DFT results

Ta3N5 glass, one Ar atom, solute at rest in its lowest-energy site in one amorphous cell, centred 2.13 Å from the nearest atom of the solute-free host, minimum solute–host separation r(Ar–N) = 2.63 Å by r²SCAN+rVV10 (remark: a learned potential made the glass) -> harmonic wavenumber of the guest with the glass held still (highest mode) 250 cm-1, harmonic wavenumber of the guest with the glass held still (2nd highest mode) 150 cm-1, harmonic wavenumber of the guest with the glass held still (3rd highest mode) 90 cm-1
HfAl2O5 glass, one H2 molecule, at one cell's bottleneck, in a ring of 3 Al, 2 Hf and 5 O atoms, centred 1.85 Å from the nearest atom of the undisturbed glass, closest contact H to O 1.79 Å, at the transition state by r²SCAN+rVV10 (remark: a learned potential made the glass; for the intact gas, which may also react with the glass) -> harmonic wavenumber of the guest with the glass held still (highest mode) 4380 cm-1, harmonic wavenumber of the guest with the glass held still (2nd highest mode) 1020 cm-1, harmonic wavenumber of the guest with the glass held still (3rd highest mode) 790 cm-1, harmonic wavenumber of the guest with the glass held still (4th highest mode) 670 cm-1, harmonic wavenumber of the guest with the glass held still (5th highest mode) 370 cm-1